Simulation summary

At the transition-state theory on HSE06-D3(BJ)//r²SCAN+rVV10 level, the reaction OH* + Si(OH)(OtBu)3 → C12H27O4Si* + H2O (Si(OH)(OtBu)3 = tris(tert-butoxy)(hydroxy)silane) on SiOCH model surface of methylated a-SiO2 (2.8 Si-CH3/nm², 1.4 OH/nm²) (cell footprint 1.45 nm², gas pressure set to 10 Pa) (remark: r2SCAN+rVV10 missed its lab check on sticking probabilities; one patch of a glass that a learned potential made; the slab may have a lower form; with estimated vibrations) shows a base-10 logarithm of the unimolecular rate constant from the adsorbed state in s⁻¹ at 250 °C of -2.4.
According to ωB97M-V//PBE0-D3(BJ), the gas-phase reaction AlHMe2 → AlMe + CH4 (remark: not checked against measurements) has a reaction enthalpy at 298 K of 100.4 kJ/mol, a ΔG_rxn at 298 K and 1 bar of 68 kJ/mol, a ΔG_rxn at 500 K and 1 bar of 44 kJ/mol and a ΔG_rxn at 700 K and 1 bar of 21 kJ/mol.
At the RPBE//rev-vdW-DF2 level, the reaction of Ti(CH3CH(CH3)O)(NH)* with H* to form Ti(NH)* and CH3CH(CH3)OH* on N/Ti-terminated TiN(100) (remark: this method puts whole depositions too far uphill) shows a surface reaction energy ΔE, each adsorbate in its own cell of 1.72 eV.
According to HSE06 hybrid DFT, W2B (I4/mcm, no. 140) (r2SCAN-optimized geometry) (remark: the lattice has imaginary phonons at 295 K in one or more functionals) has a ρλ along the a axis at constant λ of 9.63 ×10⁻¹⁶ Ω m², a ρ₀λ product along c (constant mean free path approximation) of 7.93 ×10⁻¹⁶ Ω m² and a constant-mean-free-path ρλ (harmonic mean over the three principal axes) of 8.99 ×10⁻¹⁶ Ω m².